Simulation summary

## CsRb2Au3Sb2 (space group #166)
DFT-PBEsol results
mean electron effective mass: 0.26 electron masses

## Ge2P2Te5 (space group #164)
r2SCAN+rVV10 results
remark: doubtful: the gap is so narrow that the bands may be inverted
mean electron effective mass: 0.05 electron masses

## TiSeHI (space group #160)
DFT-r2SCAN results
mean electron effective mass: 1.06 electron masses

## Cu2ZnSiSTe3 (space group #8)
rMS-RPBEl results
mean electron effective mass: 0.23 electron masses

## Cu2HgSnSSe3 (space group #8)
HISS+SOC results
mean electron effective mass: 0.10 electron masses

## KZrNO5 (space group #15)
DFT-r2SCAN results
mean electron effective mass: 0.98 electron masses

## CdPb2S3 (space group #71)
TASK results
mean electron effective mass: 0.27 electron masses

## In5Ga2P3As4 (space group #160)
DFT-r2SCAN results
remark: doubtful: the gap is so narrow that the bands may be inverted
mean electron effective mass: 0.04 electron masses

## Zn6SeTe5 (space group #156)
DFT (LDA) results
mean electron effective mass: 0.11 electron masses

## RbKMgO2 (space group #107)
DFT-PBEsol results
mean electron effective mass: 0.41 electron masses

## Ca4BiS2I (space group #139)
DFT-r2SCAN results
mean electron effective mass: 0.32 electron masses

## GaB2N2P (space group #119)
vdW-DF2 results
mean electron effective mass: 0.45 electron masses

## ordered Mg0.625Hg0.375S (space group #156)
AM05 results
mean electron effective mass: 0.16 electron masses

## Ga4AlP3As2 (space group #160)
DFT (LDA) results
mean electron effective mass: 0.14 electron masses

## LaPbS2Cl (space group #11)
DFT-PBEsol results
mean electron effective mass: 0.56 electron masses

## Mg4ZnS2TeSe2 (space group #8)
DFT-PBEsol results
mean electron effective mass: 0.19 electron masses